With r2SCAN+rVV10, we obtain for Rb4SeS (P4/mmm, No. 123) a net moment of 0.00 μB/atom. With r2SCAN+rVV10, we obtain for MoSi2-type TaNi2 a net moment of 0.00 μB/atom.